Simulation summary

formula  symmetry  method  remark  highest Γ-point phonon frequency [cm^-1]
RaAs<sub>2</sub>O<sub>6</sub>  P-31m, trigonal  PET-MAD-S 1.6 (machine-learned potential)  without LO-TO splitting  712
Al<sub>3</sub>AsSb<sub>2</sub>  I-4m2, tetragonal  PET-OMAD-S (machine-learned potential)  without LO-TO splitting  343
CuFe<sub>2</sub>Zr<sub>3</sub>  P4/mmm, tetragonal  EAM (force field)  without LO-TO splitting  234
CaPt6B2  P6/mmm  PET-OMat-S (machine-learned potential)  without LO-TO splitting  620
ZnCd<sub>3</sub>MgTe<sub>5</sub>  R3m, rhombohedral  PET-OMat-S+D3(BJ) (machine-learned potential)  without LO-TO splitting  273
Co<sub>6</sub>ScGe<sub>4</sub>Si<sub>2</sub>  P6/mmm, hexagonal  PET-OMat-S (machine-learned potential)  without LO-TO splitting  417
GaInSc<sub>3</sub>N<sub>5</sub>  Imm2, orthorhombic  DFT (PBEsol)  without LO-TO splitting  638
Mo<sub>2</sub>Zr<sub>2</sub>C<sub>3</sub>  R3m, rhombohedral  DFT (PBEsol)  without LO-TO splitting  659
Bi<sub>2</sub>SnIn<sub>2</sub>Ca  Pmc2<sub>1</sub>, orthorhombic  r2SCAN meta-GGA  without LO-TO splitting  185
AlAu<sub>2</sub>Zr  P6<sub>3</sub>/mmc, hexagonal  DFT (PBEsol)  without LO-TO splitting  289
HfTiCoIn  P4mm  DFT (PBEsol)  without LO-TO splitting  210
Pd<sub>4</sub>Cr  I4/m, tetragonal  DFT (PBEsol)  not the ground state; without LO-TO splitting  219